Relaxed structures from a DFT study of Mo at the coincidence interface of Rh(111) with two sheets of graphene

They can include metastable forms and reference structures, such as a clean host or a free molecule. Learned potentials proposed many of the starting structures, and made any amorphous part.

A periodic cell (MoRh107), relaxed in r2SCAN+rVV10:
108
Lattice="11.362 0 0 0 11.362 0 0 0 11.362" pbc="T T T"
Rh 3.786 0.001 0.001
Mo 7.575 0 0
Rh 1.893 1.892 0.001
Rh 5.691 1.883 -0.001
Rh 9.458 1.883 0
Rh 0.017 3.804 0
Rh 3.77 3.805 -0.001
Rh 7.574 3.788 0
Rh 1.893 5.681 0
Rh 5.682 5.681 0
Rh 9.466 5.682 0
Rh 0.017 7.557 0.001
Rh 3.77 7.557 0
Rh 7.574 7.575 0
Rh 1.893 9.469 0
Rh 5.69 9.479 0
Rh 9.457 9.479 0.001
Rh 0.001 11.361 0
Rh 1.893 -0.001 1.893
Rh 5.691 0 1.884
Rh 9.458 0 1.884
Rh 3.789 1.894 1.894
Rh 7.575 1.884 1.883
Rh 11.36 1.893 1.894
Rh 1.893 3.786 1.897
Rh 5.68 3.785 1.894
Rh 9.468 3.785 1.894
Rh 3.788 5.68 1.897
Rh 7.574 5.681 1.892
Rh 11.36 5.681 1.897
Rh 1.893 7.576 1.897
Rh 5.68 7.577 1.894
Rh 9.468 7.577 1.894
Rh 3.789 9.467 1.894
Rh 7.574 9.478 1.883
Rh 11.36 9.468 1.894
Rh 0.016 0 3.804
Rh 3.77 0 3.804
Rh 7.574 0 3.788
Rh 1.893 1.897 3.786
Rh 5.68 1.894 3.785
Rh 9.468 1.893 3.786
Rh 3.788 3.786 3.786
Rh 7.574 3.804 3.805
Rh 11.36 3.786 3.786
Rh 1.893 5.681 3.789
Rh 5.677 5.681 3.786
Rh 9.471 5.681 3.786
Rh 3.788 7.576 3.786
Rh 7.575 7.557 3.805
Rh 11.36 7.576 3.786
Rh 1.893 9.464 3.786
Rh 5.681 9.467 3.785
Rh 9.468 9.468 3.786
Rh 1.893 0 5.681
Rh 5.682 0 5.681
Rh 9.467 0 5.681
Rh 3.788 1.897 5.681
Rh 7.575 1.892 5.681
Rh 11.36 1.897 5.681
Rh 1.893 3.788 5.681
Rh 5.677 3.786 5.681
Rh 9.471 3.786 5.681
Rh 0.001 5.681 5.681
Rh 3.786 5.681 5.681
Rh 7.574 5.681 5.681
Rh 1.893 7.573 5.681
Rh 5.677 7.576 5.681
Rh 9.471 7.576 5.681
Rh 3.788 9.465 5.681
Rh 7.574 9.469 5.681
Rh 11.36 9.465 5.681
Rh 0.016 0 7.558
Rh 3.77 -0.001 7.558
Rh 7.575 0 7.574
Rh 1.893 1.897 7.576
Rh 5.681 1.893 7.577
Rh 9.468 1.894 7.577
Rh 3.788 3.786 7.576
Rh 7.574 3.805 7.558
Rh 11.36 3.786 7.576
Rh 1.893 5.681 7.573
Rh 5.677 5.681 7.576
Rh 9.471 5.681 7.577
Rh 3.788 7.576 7.576
Rh 7.574 7.558 7.558
Rh 11.36 7.576 7.576
Rh 1.893 9.465 7.576
Rh 5.68 9.468 7.577
Rh 9.468 9.468 7.577
Rh 1.893 0 9.47
Rh 5.69 0 9.478
Rh 9.458 0 9.478
Rh 3.789 1.893 9.468
Rh 7.574 1.884 9.478
Rh 11.359 1.894 9.468
Rh 1.893 3.786 9.465
Rh 5.68 3.785 9.468
Rh 9.468 3.785 9.468
Rh 3.788 5.681 9.465
Rh 7.574 5.681 9.47
Rh 11.36 5.681 9.465
Rh 1.893 7.576 9.465
Rh 5.68 7.577 9.468
Rh 9.468 7.577 9.469
Rh 3.789 9.468 9.468
Rh 7.574 9.478 9.478
Rh 11.359 9.468 9.469

A periodic cell (MoRh108), relaxed in r2SCAN+rVV10:
109
Lattice="11.362 0 0 0 11.362 0 0 0 11.362" pbc="T T T"
Rh 0.032 0.006 0.04
Rh 3.751 0.006 0.037
Mo 1.887 1.347 1.899
Rh 7.571 1.916 1.897
Rh 4.11 1.983 1.897
Rh 11.029 1.986 1.897
Rh 1.891 3.911 1.898
Rh 5.732 3.889 1.898
Rh 9.41 3.89 1.897
Rh 3.793 5.7 1.896
Rh 7.572 5.698 1.898
Rh 11.35 5.699 1.9
Rh 5.719 7.529 1.898
Rh 9.425 7.53 1.898
Rh 1.89 7.6 1.897
Rh 4.002 9.374 1.897
Rh 11.142 9.377 1.899
Rh 7.571 9.466 1.898
Rh 1.893 10.52 1.897
Rh 5.718 11.35 1.898
Rh 9.423 11.351 1.897
Rh 0.029 0.006 3.758
Rh 3.75 0.006 3.757
Rh 7.571 0.006 3.804
Rh 5.718 1.908 3.843
Rh 9.425 1.908 3.845
Rh 3.799 3.808 3.806
Rh 7.571 3.807 3.805
Rh 11.344 3.805 3.806
Rh 1.89 5.7 3.8
Rh 5.689 5.697 3.811
Rh 9.453 5.697 3.812
Rh 3.796 7.574 3.804
Rh 7.572 7.58 3.8
Rh 11.347 7.574 3.803
Rh 5.7 9.471 3.813
Rh 9.443 9.472 3.814
Rh 1.889 9.376 4.009
Rh 1.891 1.984 4.12
Rh 5.684 0.001 5.691
Rh 9.458 0 5.692
Rh 3.836 1.907 5.726
Rh 7.572 1.9 5.697
Rh 11.305 1.909 5.726
Rh 5.69 3.805 5.697
Rh 9.452 3.806 5.697
Rh 1.89 3.889 5.74
Rh 3.803 5.697 5.697
Rh 7.571 5.695 5.698
Rh 11.338 5.698 5.697
Rh 1.89 7.53 5.726
Rh 5.687 7.587 5.694
Rh 9.456 7.586 5.695
Rh 3.805 9.471 5.707
Rh 7.571 9.478 5.684
Rh 11.336 9.472 5.707
Rh 1.891 11.35 5.726
Rh 3.796 0.007 7.579
Rh 7.571 0.004 7.579
Rh 11.347 0.006 7.579
Rh 1.89 1.916 7.579
Rh 5.69 1.9 7.579
Rh 9.453 1.899 7.579
Rh 3.799 3.806 7.579
Rh 7.571 3.792 7.579
Rh 11.344 3.807 7.579
Rh 1.891 5.697 7.579
Rh 5.69 5.695 7.579
Rh 9.452 5.695 7.579
Rh 3.793 7.579 7.579
Rh 7.572 7.598 7.578
Rh 11.35 7.581 7.579
Rh 1.89 9.466 7.579
Rh 5.677 9.479 7.578
Rh 9.465 9.479 7.579
Rh 3.837 1.907 9.432
Rh 11.307 1.909 9.432
Rh 1.889 3.889 9.417
Rh 1.891 7.53 9.432
Rh 3.808 9.471 9.449
Rh 1.89 11.351 9.431
Rh 5.684 0 9.466
Rh 9.459 0.001 9.467
Rh 7.571 1.9 9.46
Rh 5.69 3.805 9.46
Rh 9.453 3.805 9.46
Rh 3.804 5.697 9.46
Rh 7.571 5.695 9.46
Rh 11.34 5.699 9.46
Rh 5.687 7.585 9.462
Rh 9.455 7.587 9.463
Rh 7.571 9.478 9.473
Rh 11.337 9.472 9.45
Rh 1.891 1.984 11.039
Rh 1.891 9.377 11.147
Rh 5.717 1.908 11.313
Rh 9.423 1.909 11.314
Rh 5.689 5.697 11.345
Rh 9.453 5.698 11.346
Rh 5.7 9.471 11.343
Rh 9.443 9.472 11.345
Rh 7.571 0.006 11.353
Rh 3.799 3.806 11.352
Rh 7.571 3.807 11.352
Rh 11.343 3.807 11.35
Rh 1.891 5.698 11.357
Rh 3.796 7.574 11.354
Rh 7.572 7.58 11.357
Rh 11.347 7.574 11.354

A periodic cell (C64MoRh90), relaxed in r2SCAN+rVV10 with the first 45 atoms held:
155
Lattice="9.3746 2.3196 0 -6.6962 6.9589 0 0 0 22.1977" pbc="T T T"
C -3.356 3.497 15.655
C 5.347 3.485 15.655
C 4 3.873 15.656
C 6.356 4.457 15.656
C 3.663 5.233 15.655
C 4.673 6.205 15.656
C 5.68 2.144 15.91
C 3.005 2.914 15.913
C 7.684 4.075 15.913
C -2.361 4.456 15.91
C 2.336 5.615 15.91
C 4.34 7.546 15.913
C 4.676 1.186 16.094
C 3.344 1.572 16.113
C 7.012 1.767 16.105
C -0.698 2.72 16.113
C 8.012 2.727 16.094
C 1.674 3.304 16.094
C -1.03 4.066 16.094
C 1.343 4.65 16.105
C -2.7 5.798 16.105
C -4.032 6.185 16.094
C 2.008 6.963 16.094
C 3.008 7.923 16.113
C 2.346 0.584 16.37
C 0.992 0.979 16.419
C 0.657 2.349 16.37
C 9.347 2.323 16.37
C -0.012 5.023 16.354
C -0.347 6.391 16.391
C -1.7 6.785 16.354
C 0.67 7.366 16.354
Rh 0.968 2.531 18.628
Rh 9.034 2.502 18.628
Rh -0.329 4.842 18.623
Rh -4.348 7.182 18.628
Rh -1.699 7.15 18.623
Rh 0.985 7.182 18.623
Rh -1.703 2.513 18.7
Rh 3.668 2.546 18.7
Rh 6.334 2.536 18.697
Rh -3.027 4.827 18.697
Rh 5.01 4.845 18.724
Rh 2.348 4.853 18.697
Rh 3.69 7.157 18.7
Rh 0.991 0.98 0.807
Rh 3.677 0.979 0.803
Rh -3.029 3.298 0.807
Rh -0.349 3.303 0.803
Rh 2.332 3.299 0.81
Rh 5.011 3.298 0.804
Rh 7.687 3.298 0.809
Rh -4.365 5.618 0.81
Rh -1.685 5.618 0.801
Rh 0.993 5.617 0.798
Rh 3.669 5.615 0.804
Rh -0.346 7.938 0.801
Rh 2.327 7.933 0.806
Rh -1.683 2.522 3.006
Rh 0.993 2.524 3.007
Rh 3.666 2.528 3.006
Rh 6.35 2.525 3
Rh 9.032 2.526 3.006
Rh -3.025 4.849 3.005
Rh -0.361 4.849 2.983
Rh 2.326 4.842 3.002
Rh 5.02 4.852 2.982
Rh -4.365 7.154 2.989
Rh -1.688 7.17 3.002
Rh 0.993 7.161 2.999
Rh 3.67 7.165 3.006
Rh -0.346 1.754 5.196
Rh 2.332 1.768 5.204
Rh 5.007 1.756 5.195
Rh -1.689 4.069 5.203
Rh 1 4.069 5.2
Rh 3.66 4.07 5.204
Rh 6.345 4.074 5.206
Rh -5.701 6.392 5.207
Rh -3.021 6.393 5.203
Rh -0.348 6.39 5.205
Rh 2.331 6.39 5.195
Rh 5.008 6.394 5.205
Rh 0.99 8.711 5.203
Rh 1.002 1.004 7.361
Rh 3.656 1.002 7.363
Rh -3.051 3.295 7.372
Rh -0.322 3.301 7.362
Mo 2.331 3.298 7.445
Rh 4.984 3.298 7.369
Rh 7.711 3.304 7.363
Rh -4.358 5.64 7.368
Rh -1.675 5.599 7.368
Rh 1.007 5.596 7.366
Rh 3.659 5.595 7.369
Rh 2.323 7.917 7.361
Rh -0.363 7.959 7.364
Rh -1.696 2.522 9.51
Rh 0.992 2.526 9.532
Rh 3.663 2.526 9.536
Rh 6.368 2.525 9.513
Rh 9.027 2.508 9.509
Rh -0.351 4.841 9.524
Rh 2.322 4.831 9.535
Rh 5.003 4.845 9.547
Rh -3.028 4.854 9.509
Rh -4.364 7.174 9.527
Rh -1.675 7.16 9.501
Rh 0.983 7.168 9.505
Rh 3.669 7.177 9.51
C -3.312 3.492 12.534
C 5.39 3.485 12.536
C 5.055 4.842 12.466
C 3.712 5.23 12.538
C -1.64 1.749 12.617
C 4.385 2.519 12.618
C 3.045 2.909 12.635
C -1.973 3.104 12.611
C 6.729 3.099 12.608
C 2.709 4.264 12.622
C -3.647 4.844 12.61
C -4.989 5.23 12.618
C 3.378 6.584 12.607
C 0.032 0.009 12.706
C 2.377 0.589 12.716
C 4.721 1.169 12.742
C -0.302 1.363 12.695
C 7.062 1.749 12.739
C 2.043 1.943 12.71
C 0.703 2.33 12.718
C -0.971 4.069 12.742
C -2.644 5.807 12.742
C -5.324 6.581 12.697
C 2.041 6.969 12.736
C 1.705 8.322 12.745
C 0.368 3.684 12.759
C 1.373 4.651 12.75
C -1.306 5.421 12.804
C 1.038 6.003 12.805
C -2.979 7.16 12.754
C -0.637 7.742 12.802
C -0.302 6.389 12.857
Rh -0.338 1.749 20.843
Rh 2.325 1.746 20.843
Rh 5.011 1.739 20.832
Rh -1.679 4.079 20.835
Rh 0.986 4.059 20.824
Rh 3.661 4.065 20.843
Rh 6.361 4.068 20.842
Rh -5.706 6.401 20.843
Rh -3.032 6.401 20.826
Rh -0.349 6.392 20.824
Rh 2.317 6.397 20.832
Rh 5.008 6.407 20.845
Rh 1.005 8.713 20.825

A periodic cell (C64MoRh90), relaxed in r2SCAN+rVV10 with the first 45 atoms held:
155
Lattice="9.3746 2.3196 0 -6.6962 6.9589 0 0 0 22.1977" pbc="T T T"
C -3.356 3.497 15.655
C 5.347 3.485 15.655
C 4 3.873 15.656
C 6.356 4.457 15.656
C 3.663 5.233 15.655
C 4.673 6.205 15.656
C 5.68 2.144 15.91
C 3.005 2.914 15.913
C 7.684 4.075 15.913
C -2.361 4.456 15.91
C 2.336 5.615 15.91
C 4.34 7.546 15.913
C 4.676 1.186 16.094
C 3.344 1.572 16.113
C 7.012 1.767 16.105
C -0.698 2.72 16.113
C 8.012 2.727 16.094
C 1.674 3.304 16.094
C -1.03 4.066 16.094
C 1.343 4.65 16.105
C -2.7 5.798 16.105
C -4.032 6.185 16.094
C 2.008 6.963 16.094
C 3.008 7.923 16.113
C 2.346 0.584 16.37
C 0.992 0.979 16.419
C 0.657 2.349 16.37
C 9.347 2.323 16.37
C -0.012 5.023 16.354
C -0.347 6.391 16.391
C -1.7 6.785 16.354
C 0.67 7.366 16.354
Rh 0.968 2.531 18.628
Rh 9.034 2.502 18.628
Rh -0.329 4.842 18.623
Rh -4.348 7.182 18.628
Rh -1.699 7.15 18.623
Rh 0.985 7.182 18.623
Rh -1.703 2.513 18.7
Rh 3.668 2.546 18.7
Rh 6.334 2.536 18.697
Rh -3.027 4.827 18.697
Rh 5.01 4.845 18.724
Rh 2.348 4.853 18.697
Rh 3.69 7.157 18.7
Rh 0.994 0.979 0.811
Rh 3.678 0.978 0.804
Rh -3.028 3.3 0.804
Rh -0.348 3.306 0.804
Rh 2.332 3.3 0.809
Rh 5.011 3.299 0.806
Rh 7.686 3.3 0.81
Rh -4.364 5.615 0.806
Rh -1.686 5.618 0.803
Rh 0.991 5.616 0.798
Rh 3.671 5.615 0.806
Rh -0.348 7.937 0.798
Rh 2.327 7.931 0.808
Rh -1.684 2.51 2.988
Rh 0.99 2.527 3.008
Rh 3.666 2.523 3.005
Rh 6.349 2.52 3.001
Rh 9.029 2.525 3.011
Rh -3.022 4.849 3.002
Rh -0.351 4.846 3.001
Rh 2.325 4.846 3
Rh 5.012 4.845 2.998
Rh -4.378 7.172 2.989
Rh -1.689 7.164 3.002
Rh 1.004 7.171 2.984
Rh 3.675 7.166 3.006
Rh -0.346 1.754 5.206
Rh 2.331 1.753 5.207
Rh 5.008 1.752 5.196
Rh -1.686 4.084 5.202
Rh 0.99 4.077 5.194
Rh 3.671 4.075 5.206
Rh 6.349 4.074 5.206
Rh -5.705 6.388 5.205
Rh -3.016 6.387 5.201
Rh -0.356 6.388 5.201
Rh 2.33 6.394 5.206
Rh 5.013 6.392 5.195
Rh 0.988 8.715 5.203
Rh 1.006 0.961 7.363
Rh 3.685 0.959 7.363
Rh -3.016 3.323 7.368
Rh -0.362 3.321 7.362
Rh 2.317 3.317 7.364
Rh 5.001 3.279 7.368
Rh 7.696 3.322 7.368
Rh -4.341 5.62 7.364
Mo -1.69 5.618 7.449
Rh 0.966 5.616 7.367
Rh 3.695 5.622 7.367
Rh -0.36 7.917 7.366
Rh 2.308 7.936 7.366
Rh -1.681 2.532 9.532
Rh 0.995 2.515 9.504
Rh 3.661 2.532 9.516
Rh 6.36 2.535 9.507
Rh 9.031 2.521 9.504
Rh -0.36 4.85 9.533
Rh 2.336 4.84 9.513
Rh 5.006 4.833 9.532
Rh -3.022 4.856 9.536
Rh -4.363 7.166 9.527
Rh -1.686 7.159 9.531
Rh 0.986 7.159 9.522
Rh 3.654 7.161 9.511
C -3.337 3.52 12.538
C 5.365 3.513 12.528
C 5.03 4.871 12.46
C 3.687 5.259 12.527
C -1.665 1.777 12.623
C 4.36 2.547 12.601
C 3.02 2.936 12.609
C -1.998 3.132 12.615
C 6.703 3.127 12.611
C 2.683 4.293 12.596
C -3.672 4.872 12.62
C -5.014 5.258 12.626
C 3.353 6.612 12.608
C 0.007 0.038 12.715
C 2.352 0.617 12.714
C 4.695 1.197 12.739
C -0.328 1.391 12.701
C 7.037 1.778 12.742
C 2.017 1.971 12.694
C 0.678 2.358 12.707
C 0.343 3.712 12.746
C -0.997 4.098 12.745
C 1.348 4.679 12.731
C -5.35 6.609 12.704
C 2.016 6.997 12.738
C -1.332 5.449 12.815
C -2.67 5.835 12.755
C 1.013 6.031 12.8
C -3.005 7.189 12.758
C -0.663 7.77 12.806
C 1.68 8.35 12.754
C -0.327 6.417 12.864
Rh -0.337 1.748 20.845
Rh 2.323 1.747 20.843
Rh 5.01 1.738 20.833
Rh -1.675 4.08 20.834
Rh 0.986 4.06 20.823
Rh 3.661 4.064 20.843
Rh 6.361 4.066 20.842
Rh -5.71 6.4 20.846
Rh -3.035 6.402 20.825
Rh -0.348 6.393 20.825
Rh 2.319 6.398 20.832
Rh 5.008 6.404 20.842
Rh 1.006 8.716 20.826

A periodic cell (C64MoRh90), relaxed in r2SCAN+rVV10 with the first 45 atoms held:
155
Lattice="9.3746 2.3196 0 -6.6962 6.9589 0 0 0 22.1977" pbc="T T T"
C -3.356 3.497 15.655
C 5.347 3.485 15.655
C 4 3.873 15.656
C 6.356 4.457 15.656
C 3.663 5.233 15.655
C 4.673 6.205 15.656
C 5.68 2.144 15.91
C 3.005 2.914 15.913
C 7.684 4.075 15.913
C -2.361 4.456 15.91
C 2.336 5.615 15.91
C 4.34 7.546 15.913
C 4.676 1.186 16.094
C 3.344 1.572 16.113
C 7.012 1.767 16.105
C -0.698 2.72 16.113
C 8.012 2.727 16.094
C 1.674 3.304 16.094
C -1.03 4.066 16.094
C 1.343 4.65 16.105
C -2.7 5.798 16.105
C -4.032 6.185 16.094
C 2.008 6.963 16.094
C 3.008 7.923 16.113
C 2.346 0.584 16.37
C 0.992 0.979 16.419
C 0.657 2.349 16.37
C 9.347 2.323 16.37
C -0.012 5.023 16.354
C -0.347 6.391 16.391
C -1.7 6.785 16.354
C 0.67 7.366 16.354
Rh 0.968 2.531 18.628
Rh 9.034 2.502 18.628
Rh -0.329 4.842 18.623
Rh -4.348 7.182 18.628
Rh -1.699 7.15 18.623
Rh 0.985 7.182 18.623
Rh -1.703 2.513 18.7
Rh 3.668 2.546 18.7
Rh 6.334 2.536 18.697
Rh -3.027 4.827 18.697
Rh 5.01 4.845 18.724
Rh 2.348 4.853 18.697
Rh 3.69 7.157 18.7
Rh 0.993 0.982 0.807
Rh 3.677 0.979 0.805
Rh -3.027 3.298 0.804
Rh -0.35 3.305 0.808
Rh 2.332 3.299 0.806
Rh 5.012 3.3 0.806
Rh 7.686 3.3 0.806
Rh -4.363 5.617 0.81
Rh -1.686 5.619 0.798
Rh 0.989 5.618 0.798
Rh 3.669 5.614 0.806
Rh -0.347 7.938 0.801
Rh 2.327 7.935 0.807
Rh -1.683 2.524 3.006
Rh 0.989 2.527 3.007
Rh 3.665 2.529 3.004
Rh 6.354 2.525 3
Rh 9.031 2.514 2.988
Rh -0.351 4.843 3.001
Rh 5.012 4.846 2.999
Rh -3.037 4.856 2.984
Rh 2.338 4.853 2.983
Rh -4.368 7.171 3.007
Rh -1.688 7.166 2.999
Rh 0.991 7.163 3.001
Rh 3.671 7.169 3.009
Rh -0.348 1.768 5.204
Rh 2.329 1.759 5.196
Rh 5.009 1.756 5.204
Rh -1.68 4.069 5.202
Rh 0.98 4.072 5.2
Rh 3.668 4.078 5.205
Rh 6.349 4.075 5.195
Rh -5.701 6.395 5.205
Rh -3.026 6.392 5.204
Rh -0.349 6.392 5.195
Rh 2.328 6.397 5.204
Rh 5.008 6.39 5.203
Rh 0.992 8.714 5.203
Rh 0.977 1.004 7.36
Rh 3.655 1.001 7.36
Rh -3.002 3.303 7.367
Mo -0.347 3.299 7.443
Rh 2.305 3.299 7.366
Rh 5.032 3.308 7.366
Rh 7.699 3.326 7.364
Rh -4.353 5.602 7.367
Rh -1.674 5.598 7.365
Rh 0.98 5.597 7.366
Rh 3.648 5.617 7.37
Rh -0.356 7.92 7.363
Rh 2.339 7.963 7.363
Rh -1.679 2.532 9.534
Rh 0.98 2.53 9.534
Rh 3.683 2.528 9.515
Rh 6.354 2.511 9.511
Rh 9.034 2.528 9.525
Rh -0.354 4.839 9.531
Rh 2.318 4.841 9.531
Rh 4.997 4.844 9.523
Rh -3.026 4.852 9.529
Rh -4.356 7.165 9.503
Rh -1.693 7.178 9.505
Rh 0.994 7.173 9.499
Rh 3.666 7.168 9.508
C 5.342 3.58 12.53
C 5.008 4.937 12.474
C 3.665 5.325 12.538
C -1.688 1.844 12.629
C 4.337 2.613 12.599
C 2.997 3.003 12.613
C -2.021 3.198 12.63
C 6.681 3.194 12.605
C -3.359 3.586 12.551
C 2.66 4.359 12.605
C -3.695 4.938 12.627
C -5.037 5.324 12.633
C 3.331 6.678 12.616
C -0.016 0.104 12.712
C 2.329 0.683 12.712
C 4.672 1.264 12.731
C -0.35 1.458 12.706
C 7.014 1.844 12.728
C 1.994 2.037 12.695
C 0.655 2.425 12.719
C 1.325 4.745 12.742
C -5.372 6.675 12.705
C 1.994 7.064 12.736
C 1.657 8.416 12.744
C 0.321 3.778 12.762
C -1.019 4.164 12.758
C -1.354 5.516 12.813
C -2.692 5.902 12.752
C 0.99 6.098 12.799
C -3.027 7.255 12.752
C -0.686 7.837 12.791
C -0.35 6.484 12.852
Rh 2.324 1.748 20.842
Rh 5.011 1.739 20.834
Rh -0.339 1.75 20.843
Rh -1.676 4.08 20.833
Rh 0.986 4.061 20.824
Rh 3.661 4.065 20.841
Rh 6.361 4.067 20.842
Rh -5.704 6.4 20.845
Rh -3.036 6.403 20.823
Rh -0.348 6.392 20.823
Rh 2.318 6.401 20.835
Rh 5.004 6.404 20.845
Rh 1.005 8.712 20.823

A periodic cell (C64MoRh90), relaxed in r2SCAN+rVV10 with the first 45 atoms held:
155
Lattice="9.3746 2.3196 0 -6.6962 6.9589 0 0 0 22.1977" pbc="T T T"
C -3.356 3.497 15.655
C 5.347 3.485 15.655
C 4 3.873 15.656
C 6.356 4.457 15.656
C 3.663 5.233 15.655
C 4.673 6.205 15.656
C 5.68 2.144 15.91
C 3.005 2.914 15.913
C 7.684 4.075 15.913
C -2.361 4.456 15.91
C 2.336 5.615 15.91
C 4.34 7.546 15.913
C 4.676 1.186 16.094
C 3.344 1.572 16.113
C 7.012 1.767 16.105
C -0.698 2.72 16.113
C 8.012 2.727 16.094
C 1.674 3.304 16.094
C -1.03 4.066 16.094
C 1.343 4.65 16.105
C -2.7 5.798 16.105
C -4.032 6.185 16.094
C 2.008 6.963 16.094
C 3.008 7.923 16.113
C 2.346 0.584 16.37
C 0.992 0.979 16.419
C 0.657 2.349 16.37
C 9.347 2.323 16.37
C -0.012 5.023 16.354
C -0.347 6.391 16.391
C -1.7 6.785 16.354
C 0.67 7.366 16.354
Rh 0.968 2.531 18.628
Rh 9.034 2.502 18.628
Rh -0.329 4.842 18.623
Rh -4.348 7.182 18.628
Rh -1.699 7.15 18.623
Rh 0.985 7.182 18.623
Rh -1.703 2.513 18.7
Rh 3.668 2.546 18.7
Rh 6.334 2.536 18.697
Rh -3.027 4.827 18.697
Rh 5.01 4.845 18.724
Rh 2.348 4.853 18.697
Rh 3.69 7.157 18.7
Rh 0.991 0.978 0.811
Rh 3.676 0.976 0.803
Rh -3.026 3.299 0.807
Rh -0.349 3.304 0.803
Rh 2.33 3.299 0.806
Rh 5.01 3.298 0.806
Rh 7.687 3.296 0.806
Rh -4.364 5.618 0.806
Rh -1.687 5.618 0.799
Rh 0.991 5.617 0.8
Rh 3.669 5.617 0.806
Rh -0.347 7.937 0.8
Rh 2.327 7.933 0.803
Rh -1.698 2.527 2.987
Rh 0.988 2.521 3.006
Rh 3.676 2.532 2.987
Rh 6.353 2.521 3.001
Rh 9.031 2.525 3.006
Rh -0.351 4.841 2.999
Rh 2.324 4.841 3.001
Rh 5.008 4.844 3.002
Rh -3.027 4.851 3.002
Rh -4.369 7.169 3.006
Rh -1.69 7.168 2.999
Rh 0.996 7.164 2.999
Rh 3.673 7.154 2.987
Rh -0.341 1.746 5.203
Rh 2.319 1.748 5.203
Rh 5.006 1.755 5.204
Rh -1.689 4.069 5.204
Rh 0.989 4.071 5.193
Rh 3.667 4.077 5.203
Rh 6.344 4.068 5.203
Rh -5.704 6.403 5.203
Rh -3.027 6.393 5.193
Rh -0.349 6.392 5.203
Rh 2.333 6.392 5.204
Rh 5.013 6.392 5.203
Rh 0.992 8.71 5.193
Mo 0.99 0.979 7.44
Rh 3.643 0.976 7.363
Rh -3.015 3.279 7.369
Rh -0.334 3.277 7.362
Rh 2.318 3.274 7.363
Rh 4.985 3.297 7.368
Rh 7.712 3.301 7.364
Rh -4.382 5.64 7.364
Rh -1.705 5.635 7.362
Rh 0.985 5.596 7.362
Rh 3.679 5.639 7.369
Rh -0.327 7.944 7.362
Rh 2.341 7.962 7.362
Rh -1.684 2.521 9.532
Rh 0.982 2.514 9.53
Rh 3.662 2.521 9.53
Rh 6.342 2.516 9.505
Rh 9.036 2.523 9.53
Rh -3.019 4.845 9.506
Rh 5.007 4.843 9.522
Rh -0.364 4.854 9.505
Rh 2.323 4.85 9.505
Rh 0.987 7.146 9.504
Rh -4.373 7.172 9.531
Rh -1.673 7.17 9.505
Rh 3.668 7.168 9.531
C 5.359 3.459 12.547
C 5.024 4.816 12.48
C 3.681 5.204 12.543
C 6.031 5.784 12.541
C 4.354 2.493 12.619
C 3.014 2.882 12.634
C -2.004 3.077 12.615
C 6.697 3.073 12.623
C 7.703 4.042 12.637
C 2.678 4.238 12.619
C -3.679 4.817 12.612
C 3.347 6.557 12.614
C 4.354 7.524 12.628
C -0.334 1.337 12.722
C 2.011 1.917 12.72
C 0.672 2.303 12.733
C -1.002 4.043 12.736
C 1.342 4.624 12.739
C -2.676 5.781 12.733
C -5.356 6.555 12.717
C 2.01 6.942 12.738
C -4.35 7.521 12.728
C -2.007 8.101 12.739
C 0.334 8.682 12.743
C 2.679 9.262 12.733
C 0.337 3.657 12.754
C -1.337 5.395 12.792
C 1.007 5.976 12.795
C -0.333 6.362 12.846
C -3.011 7.134 12.751
C -0.669 7.715 12.797
C 1.674 8.295 12.757
Rh -0.34 1.749 20.843
Rh 2.324 1.747 20.843
Rh 5.011 1.74 20.832
Rh -1.677 4.08 20.832
Rh 0.986 4.059 20.823
Rh 3.661 4.067 20.844
Rh 6.358 4.066 20.845
Rh -5.706 6.401 20.843
Rh -3.034 6.403 20.823
Rh -0.348 6.392 20.825
Rh 2.318 6.396 20.832
Rh 5.009 6.402 20.845
Rh 1.006 8.713 20.823
